First-principles data

When the reaction Si(CH₃)₂(OSiH₃)(CH₂CH₂CF₃) + H₃PO₄ → Si(CH₃)₂(CH₂CH₂CF₃)(OP(O)(OH)₂) + SiH₃(OH) in aqueous solution (1 M undissociated species in pure water, implicit solvent only) is calculated with r2SCAN-D4/SMD//B3LYP-D4 (remark: checked against only a few measurements), the ΔrG(25 °C) is 5.3 kJ mol⁻¹.
We ran ωB97M-V//ωB97X-D3(BJ) on the gas-phase dissociation IrCp(CO)(thf)⁻ (in loosely held pieces) → Ir(CO)(thf) + Cp⁻ (thf: tetrahydrofuran) (remark: not checked against measurements) and found that its D(0 K) is 1.88 eV.
We ran transition-state theory with Eckart tunneling on PBE0-D3(BJ)//ωB97X-D3(BJ) on the gas-phase ligand-exchange reaction ZrCl₄ + BBr₃ → ZrBrCl₃ + BBr₂Cl (remark: not checked against measurements) and found that its common logarithm of the high-pressure limiting rate coefficient in cm³ molecule⁻¹ s⁻¹ at 100 °C is -15.7, its common logarithm of the high-pressure limiting rate coefficient in cm³ molecule⁻¹ s⁻¹ at 200 °C is -15.5, its common logarithm of the high-pressure limiting rate coefficient in cm³ molecule⁻¹ s⁻¹ at 300 °C is -15.4 and its common logarithm of the high-pressure limiting rate coefficient in cm³ molecule⁻¹ s⁻¹ at 400 °C is -15.2.
We ran LAK on r2SCAN geometries on a Zn atom (bonded to 4 O; 3.47 Å from the defect) at an O vacancy holding one H (charge +1; as H on metal; the missing O was bonded to 1 Ga and 2 Zn; nearest metals Ga at 1.7 Å, Zn at 1.9 Å, Zn at 2.1 Å, Ga at 3.2 Å and Zn at 3.2 Å) in amorphous ternary oxide containing gallium and zinc in a mole ratio of 1 to 5 (remark: such values missed their lab check; a learned potential made the glass) and found that its ⁶⁷Zn quadrupolar coupling constant C_Q is -16.7 MHz.
When a S substitutional on C next to a C vacancy (S_C–V_C) in 4H-carborundum (P6₃mc, hexagonal) (4H polytype, charge +1, spin 1/2, on the hexagonal site of C and the quasi-cubic site of C, about Cs symmetry, nucleus: Si with 2 C at 2.01 Å, 1 Si at 2.33 Å and 1 S at 2.44 Å, 2.66 Å from the atom with the most spin) is calculated with DD-PBE0 on HSE06 geometries, the net spin within the atom's Voronoi cell is 0.118 electrons.
We ran r2SCAN+rVV10//rev-vdW-DF2 on the reaction AlCpI2* → AlCpI* + I* on Al/Co-terminated CoAl(110) (remark: the same calculation in rev-vdW-DF2 missed its lab check; a bond is so stretched that an adsorbate may be little more than its pieces; an adsorbate's ring lies on the surface, and has nearly left its metal; close to its periodic image, so may depend on the cell's size; the slab's lower magnetic state isn't used) and found that its energy barrier for the surface reaction from the adsorbed initial state is 0.57 eV.
When Pca2₁ HfO₂ with Y on 3.12% and V on 3.12% of the cation sites (stress-free, single Hf₃₀YVO₆₄ special quasirandom structure, collective polarization reversal through the nonpolar tetragonal intermediate) is calculated with LDA (remark: not checked against measurements; the tetragonal structure is distorted), the transition-state energy for polarization switching, relative to the initial polar state is 55.1 meV per formula unit, the energy offset of the reversed-polarization state from the starting state, without dopant migration is -3.9 meV per formula unit and the Ps = ΔP/2 along the c axis is 54.0 μC cm⁻².
When a Si vacancy near the interface of HfO2/SiO2 on Si(110) (0.6 Å into the Si from interface 4, the lower (110) face of Si against SiO2, at a site bonded to 1 O + 3 Si) is calculated with HSE06 (remark: one site in one model; the defect moves or rebonds away from this site), the total spin magnetization in charge state -2 is 0.00 Bohr magnetons and the shortest O–Si separation across the vacancy, charge state -2 is 1.64 Å.
When the Ag interstitial (Agᵢ) in monoclinic hafnium dioxide (charge +2, spin 1/2, about Ci symmetry, nucleus: O with 1 Ag at 2.07 Å and 3 Hf at 2.17 to 2.20 Å, 2.07 Å from the atom with the most spin, mean of 2 alike) is calculated with PBEsol on HSE06 geometries, the ¹⁷O A_iso is -30.9 MHz, the A_dip(¹⁷O) (A∥ = A_iso + 2A_dip) is -23.5 MHz, the ¹⁷O quadrupole coupling constant is -4.24 MHz and the net spin within the atom's Voronoi cell is 0.143 electrons.
When an O atom (bonded to 1 In and 2 Ga; 1.78 Å from the defect) at interstitial H (charge -1; as a hydroxyl; nearest metals Ga at 2.6 Å, Ga at 2.7 Å, In at 2.7 Å, In at 2.8 Å and In at 3.2 Å) in a-In–Ga–Zn–O with cation ratio In:Ga:Zn = 3:1:1 is calculated with r²SCAN (remark: not checked against measurements; a learned potential made the glass; metals trap two of the electrons, and in HSE06 such forms are almost never as stable as charge +1; without the cell's charged background, about 0.2 eV higher per unit of positive charge; with the core hole its sign may differ), the initial-state ΔBE(O 1s) vs. the O mean in the defect-free film is -0.12 eV and the defect-induced initial-state shift in the O 1s binding energy of the same atom is 0.22 eV.
We ran HSE06 on an N-vacancy–2H complex near the interface of an Al₂SiO₅ overlayer on GaN(0001) (1.5 Å deep in GaN, interface 1, Ga-face (0001) GaN/Al₂SiO₅) (remark: one site in one model; the passivant doesn't stay bonded at the defect; the defect moves or rebonds away from this site; this method missed its lab check) and found that its one third of the trace of the 69Ga hyperfine tensor A, atom with the most spin, charge state +4 is 4955.0 MHz.
When an O atom (bonded to 2 In, 1 Ga and 1 Zn; to 2 In and 1 Ga without the defect; 2.00 Å from the defect) at an O vacancy (charge +2; the missing O was bonded to 2 In, 1 Ga and 1 Zn; nearest metals Ga at 1.6 Å, Zn at 2.1 Å, In at 2.6 Å, In at 2.8 Å and Zn at 3.4 Å) in amorphous In-Ga-Zn oxide (In:Ga:Zn = 2:1:2) is calculated with HSE06 on r2SCAN geometries (remark: such values missed their lab check; a learned potential made the glass), the ¹⁷O QCC (C_Q) is 4.31 MHz.
We ran r2SCAN on HSE06 geometries on a La substitutional on Zr next to a N substitutional on O (La_Zr–N_O) in m-zirconium oxide (charge +1, spin 1/2, on the O site with 3 Zr at a mean 2.09 Å, about C1 symmetry, nucleus: O with 3 Zr at 2.08 to 2.12 Å, 2.7 Å from the atom with the most spin) (remark: in a test radical the isotropic part was over 25% off the all-electron value) and found that its ¹⁷O A_iso is -12.0 MHz and its A_dip(¹⁷O) (A∥ = A_iso + 2A_dip) is -5.46 MHz.
We ran DD-PBE0 on HSE06 geometries on Hf on Al's site next to interstitial H in α-Al2O3 (R-3c) (charge -1, spin 1/2, about C1 symmetry, nucleus: O with 3 Al at 1.83 to 1.88 Å and 1 Hf at 2.07 Å, 2.07 Å from the atom with the most spin) and found that its ¹⁷O A_iso is 0.83 MHz, its A_dip(¹⁷O) (A∥ = A_iso + 2A_dip) is -5.88 MHz, its ¹⁷O quadrupole coupling constant is 2.46 MHz and its net spin within the atom's Voronoi cell is 0.059 electrons.
We ran HSE06 on r2SCAN+rVV10 geometries on charge-compensated Ca-doped tetragonal Hf₀.₅Zr₀.₅O₂ (P42/nmc) with Ca on 6.25% of cation sites and vacancies on 3.12% of O sites (-2% biaxial strain relative to the polar phase's (001) plane, lowest-energy orientation for this phase, one Hf₁₅Zr₁₅Ca₂O₆₂ SQS cell) (remark: not checked against measurements; the tetragonal cell is distorted, and is tetragonal only on average) and found that its E_HOMO − E_HOMO(polar Pca2_1 film), anion-aligned is 0.05 eV and its ΔE_CBM vs polar Pca21 film (anion alignment) is 0.41 eV.
When aniline adsorbed on bare zinc-blende ZnS(110) (not dissociated, surface concentration 0.82E14 cm-2) is calculated with ωB97M-V//r2SCAN+rVV10 (remark: the same calculation in r2SCAN+rVV10 missed its lab check), the adsorbate binding energy Eb (more negative = stronger binding) is -1.41 eV.
We ran HSE06 on C on Si's site next to Pt on Si's site in diamond cubic Si (Fd-3m) (in its lowest form at each charge) and found that its lowest eigenvalue of the elastic dipole tensor in charge state 0 (positive for lattice expansion) is -23.6 eV, its middle principal value of the elastic dipole tensor Pij at q = 0 (positive = expands the crystal) is -23.6 eV and its maximum eigenvalue of the elastic dipole tensor Pij for q = 0 (positive = expansive) is -4.7 eV.
We ran HSE06-D3(BJ) on the band of the O-H stretch of hydrogen-bonded OH bonded to Hf and Si (one mode per cell) at the reacting site after the step O-HfCl3* + H2 → O-HfHCl2* + HCl (earlier: HfCl4 binds at O-H and loses Cl as HCl) on α-cristobalite SiO₂(101) with a single-silanol density of 4.9 nm⁻² (simulation cell of 1.6 nm²) (remark: not checked against measurements; the product may have lower forms) and found that its surface-normal component of the infrared intensity per cell is 0.0 km/mol.
We ran HSE06 on a K substitutional on Ge (K_Ge) in rutile germanium oxide (P4₂/mnm, tetragonal) and found that its nearest-neighbour K–O distance, charge state -3 is 2.18 Å and its displacement of K from the lattice site in charge state -3 is 0.29 Å.
We ran LAK on r2SCAN geometries on wz-CdSe (P6_3mc) with 2.78% Al substitution on the Cd sublattice, 4.9×10²⁰ cm⁻³ (without spin-orbit coupling, r2SCAN+rVV10 cell size and shape kept as before doping, periodically spaced neutral dopants) (remark: not checked against measurements) and found that its Fermi level relative to the conduction band minimum in the rigid-band model of the undoped host with the same number of electrons is 1.016 eV and its g(EF) of the undoped host in the rigid-band model at equal electron concentration is 1.1e+21 per eV per cm³.
When a Zn substitutional on In next to an In vacancy (Zn_In–V_In) in bixbyite indium sesquioxide (In sites: CN = 6 to O, d_avg = 2.18 Å, and CN = 6 to O, d_avg = 2.19 Å, M = 2 μB (q = 0), 1 μB (q = -1)) is calculated with HISS (remark: a lower electronic state was found; the host also self-traps holes; from an extrapolated curve; such barriers missed their lab check, and real ones can be far lower), the hole capture barrier Eb (classical, CCD, initial charge state q = -1) is 0.03 eV.
We ran r²SCAN on an In atom (bonded to 5 O; 3.23 Å from the defect) at an O vacancy holding two H (charge 0; as two H on metals; the missing O was bonded to 1 In and 2 Zn; nearest metals Zn at 2.0 Å, In at 2.0 Å, Zn at 2.3 Å, In at 3.2 Å and Ga at 3.5 Å) in amorphous In-Ga-Zn oxide (In:Ga:Zn = 3:1:2) (remark: such values missed their lab check, which had only other elements; a learned potential made the glass) and found that its ¹¹⁵In nuclear quadrupole coupling constant (C_Q) is -170 MHz and its EFG tensor asymmetry is 0.70.
When an O atom (bonded to 3 In and 1 Ga; 2.23 Å from the defect) at interstitial H (charge -1; as a hydroxyl; nearest metals Zn at 2.5 Å, Zn at 2.5 Å, In at 2.7 Å, Ga at 2.7 Å and Zn at 3.2 Å) in amorphous In-Ga-Zn oxide (In:Ga:Zn = 2:1:3) is calculated with LAK on r2SCAN geometries (remark: such values missed their lab check; a learned potential made the glass; it may ionize in a larger cell; metals trap two of the electrons, and in HSE06 such forms are almost never as stable as charge +1; the sign means little, as η is near 1), the ¹⁷O QCC (C_Q) is -2.65 MHz.
We ran harmonic transition-state theory on RPBE//rev-vdW-DF2 on the reaction Rh(MeCp)(chd)* → Rh(chd)* + (MeCp)* on Rh(111) precovered with 1.3 (MeCp) per nm² (1.57 nm² cell, chd: 1,3-cyclohexadiene) (remark: the saddle is mainly another motion than the bond's breaking; may be too fast, as any rise to the separated fragments isn't counted; the reactant is unbound in this method, so this means little) and found that its log10 kf(200 °C) in s⁻¹ is 1.4, its log10 kf(300 °C) in s⁻¹ is 3.2 and its log10 kf(400 °C) in s⁻¹ is 4.4.